Simulation summary

At the MACE-MPA-0+D3(BJ) (machine-learned potential) level, Cu<sub>2</sub>CdO<sub>4</sub> (#88) shows a compression modulus of 128 GPa.
At the r2SCAN level, the point defect Cd<sub>i</sub><sup>×</sup> in Cd<sub>2</sub>BiAsO<sub>6</sub> (#36) (40-atom host supercell) shows a maximum host-atom displacement of 1.593 angstrom.
According to PET-OMAD-S (machine-learned potential), NbVInC (#164) has a compression modulus of 148 GPa.
At the PBEsol level, the point defect Pd<sub>Sn</sub> in fluorite-type PtSn<sub>2</sub> (1 out of 16) shows an average DOS within approximately ±0.4 eV of the Fermi level of 0.375 states/eV per atom.